DFT results

Within ωB97X-D3(BJ), gaseous Sr(allyl)2 (name: bis(allyl)strontium) is found to have a shortest Sr-C distance (center to ligand) of 2.689 Å, a longest Sr-C distance (center to ligand) of 2.734 Å and an allyl-Sr-allyl angle of 175 degrees.
Within r2SCAN+rVV10, a top Hf atom (originally bonded to 6 F) carrying 3 Cl (the surface has 3 F fewer) on amorphous HfOF2 (cell area 1.39 nm²) (remark: one site of one small amorphous model) is found to have a Bader charge of the Hf atom of 2.66 e, a total Bader charge of the ligands of -1.89 e, an outward displacement of the Hf atom of -0.05 Å, a length of the Hf atom's shortest bond to the surface of 1.97 Å and a number of the Hf atom's remaining bonds to the surface of 3.
gaseous CHI3⁺ (doublet, rearranged, cation of: triiodomethane) was studied in ωB97X-D3(BJ), where its Hirshfeld charge on the C atom equals -0.10 e, its Hirshfeld charge on the H atom equals 0.09 e, its least positive Hirshfeld charge on one I atom equals 0.19 e, its most positive Hirshfeld charge on one I atom equals 0.41 e, its Hirshfeld spin population on the C atom equals 0.02 and its Hirshfeld spin population on the H atom equals 0.00.
gaseous TeBr2 (name: tellurium dibromide) was studied in ωB97M-V without VV10//ωB97X-D3(BJ), where its dipole moment equals 1.44 D.
The reaction MoO2(acac)2 → C10H13MoO6* + H* (by C-H scission; MoO2(acac)2 = bis(acetylacetonato)dioxomolybdenum) at a full inhibitor layer of (dimethylamino)trimethylsilane (bound by SiMe3(NMe2) → SiC5H14N* + ½ H2; 2.0 per nm²), less one molecule per cell, on bare molybdenum(110) (1.54 nm² slab cell, gas phase at 10 Pa) was studied in transition-state theory on optB88-vdW//r2SCAN+rVV10 (remark: not checked against measurements; its electronic state is in doubt; with estimated vibrations), where its log10 of the net rate per site in s⁻¹, ignoring competing reactions (150 °C) equals 4.2, its log10 of the net rate per site in s⁻¹, ignoring competing reactions (250 °C) equals 4.1 and its log10 of the net rate per site in s⁻¹, ignoring competing reactions (350 °C) equals 4.1.
Within r2SCAN-D4//ωB97X-D3(BJ), the gas-phase EI fragmentation CF3CH=CF2 + e⁻ → [H]⁺ + CF3CCF2 + 2e⁻ (parent molecule: 1,1,3,3,3-pentafluoropropene) is found to have a thermochemical threshold energy at 0 K of 18.43 eV.
Within transition-state theory on optB88-vdW//r2SCAN+rVV10, the reaction [C5H7O2]* + Ru(tmm)(CO)3 → [C5H7O2]Ru(tmm)(CO)2* + CO (Ru(tmm)(CO)3 = tricarbonyl(trimethylenemethane)ruthenium) at a full inhibitor layer of acetylacetone (enol) (bound by Hacac → C5H7O2* + ½ H2; 2.7 per nm²) on bare W(110) (1.48 nm² cell, gas at 10 Pa) (remark: not checked against measurements; with estimated vibrations) is found to have a Arrhenius activation energy of desorption of the gaseous product (250 °C) of 1.71 eV and a log10 of the rate constant of desorption of the gaseous product in s⁻¹ (250 °C) of 0.8.
Within HSE06, a pair made of arsenic incorporated on the silicon sublattice and aluminum incorporated on the silicon sublattice (As_Si–Al_Si) in α-quartz SiO2 (charge +1, spin 1/2, about C1 symmetry, nucleus: Si with 4 O at 1.59 to 1.68 Å, 1.68 Å from the atom with the most spin) (remark: HSE06, which gave the structure, may spread the hole too far; the isotropic part lacks core polarization) is found to have an isotropic ²⁹Si hyperfine coupling a of 28.4 MHz and an axial ²⁹Si hyperfine coupling b (A∥ = a + 2b) of -0.77 MHz.
Ru(EtCp)(dmpd) adsorbed on Ru(0001) (dmpd: 2,4-dimethylpentadienyl) was studied in detailed balance with unit sticking on optB88-vdW//rev-vdW-DF2 (remark: the same calculation in rev-vdW-DF2 missed its lab check on binding energies; an adsorbed state has a lower form, perhaps behind a barrier), where its log10 of the desorption rate constant in s⁻¹ (200 °C) equals 1.3, its log10 of the desorption rate constant in s⁻¹ (300 °C) equals 4.0 and its log10 of the desorption rate constant in s⁻¹ (400 °C) equals 6.0.
Within harmonic transition-state theory on optB88-vdW//rev-vdW-DF2, CH3CH(CH3)O* + NH3* → CH3CH(CH3)OH* + NH2* on TiN(100) (N/Ti termination) (remark: the same calculation in rev-vdW-DF2 missed its lab check on barriers; the saddle has no imaginary mode on a rigid slab; a lower minimum than the products' lies just after the saddle) is found to have a log10 of the backward rate constant in s⁻¹ (300 °C, per site at unit coverages) of 13.1.
Within ωB97X-D3(BJ), gaseous Ir(CO)(PH3)⁺ (singlet, cation of: carbonyl(phosphine)iridium) is found to have a Ir-C distance of 1.804 Å, a Ir-P distance of 2.185 Å and a C-Ir-P angle of 88 degrees.
Within DD-PBE0 + transition-state theory with r2SCAN prefactors, O-site vacancy in amorphous quaternary In–Ga–Zn–O, In:Ga:Zn = 1:2:1 (S5 (171-atom structural model)) (remark: a learned potential made the glass; not checked against measurements; corrected for the glass's own relaxation) is found to have a log10 of the defect's diffusivity in cm²/s (at 100 °C, Fermi level at the conduction band minimum, with trapping at charge 0) of -41.8, a log10 of the defect's diffusivity in cm²/s (at 200 °C, Fermi level at the conduction band minimum, with trapping at charge 0) of -33.0, a log10 of the defect's diffusivity in cm²/s (at 300 °C, Fermi level at the conduction band minimum, with trapping at charge 0) of -27.3 and a log10 of the defect's diffusivity in cm²/s (at 400 °C, Fermi level at the conduction band minimum, with trapping at charge 0) of -23.3.
Within r2SCAN+rVV10, the reaction PH* → P* + H* (decomposition of an adsorbed fragment; the group's H moves to a surface Si atom that is bonded to its site) bridging neighbouring atoms of two dimers in one row (Si and Si) on otherwise clean Si(001)-(2×1) surface (surface supercell of 2.36 nm²) (remark: other bonds change too; the surface rearranged as it relaxed) is found to have a zero-point correction to the activation barrier (from the start of the path) of -0.09 eV.
one Pt atom on a perfect, vacancy-free 1T-PtSe2 ML sheet (freestanding) (at the top of the penetration barrier) was studied in r2SCAN+rVV10, where its deformation energy of the sheet equals 4.73 eV.
Within r2SCAN+rVV10, NF3/a-Al2O3 (7.2 F nm⁻²) (0.90 intact molecules per nm²) (remark: not checked against measurements; partly dissociated, with a bond stretched by over 18%; one small patch, and a learned potential made the glass; the surface is metastable, as it has a lower form; at best metastable, as a reacted form is lower in r2SCAN+rVV10) is found to have an adsorption energy (negative if bound) of -0.57 eV.
Al(CH3CH(CH2)CH3)Br2* → AlBr2* + CH3CH(CH2)CH3* on the Al-terminated Al3Ta(110) surface was studied in harmonic transition-state theory on r2SCAN+rVV10//rev-vdW-DF2 (remark: the same calculation in rev-vdW-DF2 missed its lab check on barriers), where its log10 of the forward rate constant in s⁻¹ (200 °C) equals 6.9, its log10 of the forward rate constant in s⁻¹ (300 °C) equals 7.9, its log10 of the forward rate constant in s⁻¹ (400 °C) equals 8.6, its log10 of the backward rate constant in s⁻¹ (300 °C, per site at unit coverages) equals 12.6 and its log10 of the reaction probability per collision from the gas (300 °C) equals 0.0.
polar o-Hf0.5Zr0.5O2 with 6.25% of the cations replaced by Y and 1.56% of the O sites left vacant as compensation ((111) film, 0% biaxial strain, one Hf15Zr15Y2O63 SQS) was studied in r2SCAN (remark: not checked against measurements), where its mean static permittivity (at fixed strain) equals 23.6, its static permittivity normal to the film (at fixed strain) equals 23.3, its mean optical permittivity equals 4.79, its static permittivity along the long axis a (at fixed strain) equals 20.4, its static permittivity along b (at fixed strain) equals 25.1 and its static permittivity along the polar axis c (at fixed strain) equals 25.4.
An O atom (bonded to 2 In and 1 Ga; 3.82 Å from the defect) at interstitial H (charge -1; as a hydroxyl; nearest metals In at 2.5 Å, In at 2.7 Å, In at 2.7 Å, In at 2.7 Å and In at 2.8 Å) in amorphous oxide of In and Ga in the atomic ratio 3:1 was studied in LAK on r2SCAN geometries (remark: such values missed their lab check; a learned potential made the glass; it may ionize in a larger cell; metals trap two of the electrons, and in HSE06 such forms are almost never as stable as charge +1), where its quadrupole coupling C_Q of ¹⁷O equals 4.97 MHz.
the reaction POF3* → PF2O* + F* on Rh(111) was studied in harmonic transition-state theory on optB88-vdW//rev-vdW-DF2 (remark: the same calculation in rev-vdW-DF2 missed its lab check on barriers; no saddle, as the path falls straight to the products), where its log10 of the forward rate constant in s⁻¹ (200 °C) equals 12.5, its log10 of the forward rate constant in s⁻¹ (300 °C) equals 12.5, its log10 of the forward rate constant in s⁻¹ (400 °C) equals 12.5, its log10 of the backward rate constant in s⁻¹ (300 °C, per site at unit coverages) equals 6.3 and its log10 of the reaction probability per collision from the gas (300 °C) equals -0.3.
Within B3LYP-D4/C-PCM, the fourth transition state in the aqueous cleavage of the Si-Si bond of Si(SiH3)F2-SiH3 (a cluster model of silicon) by water (helped by ethylenediamine) (3 further explicit waters, etchant at 1 mol/L, associative path; at this point: H transfer) is found to have a Si-Si distance (bond to the leaving group) of 4.426 Å and a magnitude of the imaginary frequency of 1162 cm-1.
Within r2SCAN+rVV10, the reaction Si-N + H2O → Si-OH + H-N of one molecule with one Si-N bond in amorphous SiCN:H dielectric whose H atomic fraction is 39% (represented by Si36N22C28H54) (one Si–N bond (1.77 Å) selected for a low-lying TS, with 2 N and 2 C on the attacked Si, and 1 H and 2 Si on the leaving N, whose other bonds make angles of 116° and 118° with it) (remark: barely checked against measurements; the glass is a bond-switching model; probably about 0.2 eV too low, to judge by coupled cluster on molecules; leaves out any barrier to the bond's final parting) is found to have a transition-state energy (relative to the free gas and the empty glass) of 0.35 eV and an activation barrier (from the molecule's lowest state beside the bond) of 0.79 eV.
Nd-doped wurtzite GaN with Nd on 4.17% of cation sites (relaxed lattice parameters and positions (zero stress), one Ga46Nd2N48 SQS, no configurational averaging) was studied in r2SCAN+rVV10 (remark: this method missed its lab check), where its optical permittivity perpendicular to c equals 5.58 and its optical permittivity along c equals 5.72.
an O vacancy holding one H in amorphous In-Zn oxide (In:Zn = 1:1) (site-averaged) was studied in r2SCAN (remark: a learned potential made the glass; not checked against measurements; leaves out levels buried in the valence band, so may be too shallow; some of its traps are shallow in r2SCAN, and may ionise in a larger cell), where its filled Kohn-Sham defect level relative to the conduction band minimum (charge -1) equals 0.12 eV.
A zinc vacancy (V_Zn) in InGaZnO4 (P2/m) (ordered cations, spin moment of 0 μB in the 0 charge state and 1 μB in the -1 charge state, with the 0 state in a metastable geometry) was studied in DD-r2SCAN (remark: one charge is never the lowest (negative U); may be a broken-symmetry spin state; such values missed their lab check), where its vertical emission energy if radiative (electron capture at charge 0) equals 1.46 eV, its vertical photoionization energy (electron release from charge -1) equals 3.71 eV, its vertical emission energy if radiative (hole capture at charge -1) equals 0.37 eV and its vertical photoionization energy (hole release from charge 0) equals 2.63 eV.
Within ωB97X-D3(BJ), gaseous MoF4(OH) (name: tetrafluoro(hydroxo)molybdenum) is found to have a shortest Mo-F distance (center to ligand) of 1.810 Å, a longest Mo-F distance (center to ligand) of 1.887 Å, a Mo-O distance of 1.834 Å, a smallest F-Mo-F angle of 90 degrees, a largest F-Mo-F angle of 179 degrees and a smallest F-Mo-O angle of 87 degrees.
one Cl atom replacing one O atom in amorphous In-Ga oxide (In:Ga atomic ratio 1:5) (O site, pre-defect bonds to Ga of 1.83/1.95/1.95 Å, E_F = E_C, vs. ½Cl2 and ½O2) was studied in DD-PBE0 (remark: a learned potential made the glass; not checked against measurements; one site in one model), where its formation energy (charge +1) equals 2.59 eV and its formation energy (charge -1) equals 2.63 eV.
Within B3LYP-D4/C-PCM, the 2nd intermediate in Si-O cleavage with HF2⁻(aq) as the etching species and the Si(OH)F2-OSiH3 cluster standing in for SiO2 (4 further explicit waters, etchant at 1 mol/L, associative path; at this point: adduct) is found to have a Si-O distance (bond to the leaving group) of 1.793 Å.
the gas-phase ion-pair formation e⁻ + HfCl3(NMe2) → HfCl3⁺ + NMe2⁻ + e⁻ was studied in ωB97M-V//ωB97X-D3(BJ) (remark: not checked against measurements), where its thermochemical threshold energy at 0 K equals 11.52 eV.
The reaction N-H* + IMe → N* and (IMe·H)* (IMe = 1,3-dimethylimidazol-2-ylidene) on NH2/NH-terminated amorphous Si3N4 (4.3 NH2/nm², 4.3 NH/nm²) (supercell area of 1.16 nm²) was studied in r2SCAN+rVV10 (remark: one patch of a glass that a learned potential made; the slab has a lower form), where its Bader charge of the reacting N atom at the transition state equals -2.19 e, its Bader charge of the reacting H atom at the transition state equals 0.41 e and its Bader charge of the reacting C atom at the transition state equals 0.87 e.
Within HSE06, C on O's site in a stack of orthorhombic Hf0.5Zr0.5O2 between W(001) electrodes with 6.0 more O per nm² (in the electrode's outer plane at interface 1, at a site bonded to 1 W + 2 Zr, 7.5×10¹³ per cm²) (remark: one site in one model; the defect moves or rebonds away from this site; only its sign was checked against measurements) is found to have a shift of the electron barrier (positive if the effective work function rises) of -0.24 eV.
Within ωB97M-V/C-PCM//B3LYP-D4, the aqueous cleavage of the Si-H bond of Si(SiH3)3-H (a cluster model of silicon) by water (helped by F⁻) (extra explicit waters: 3, etchant: 1 M, mechanism: associative) (remark: this method missed its lab check; the change with temperature is unreliable) is found to have a log10 of the Eyring rate per bond in s⁻¹ (80 °C, 1 mol/L of etchant) of -7.3.
Within optB88-vdW//rev-vdW-DF2, the reaction Si2Cl6* → 2 SiCl3* on Ni/Si-terminated NiSi(111) (remark: not checked against measurements) is found to have a reaction energy (each species adsorbed separately) of -1.75 eV.